DFT results

DFT (PBEsol) gives Ga5P4As in R-3m a volume of 16.9 Å3/atom.
PET-OMat-S (machine-learned potential) predicts that SrTeWO6 in P3, trigonal has a lowest zone-center optical phonon frequency (negative if imaginary) of 101.4 cm⁻¹.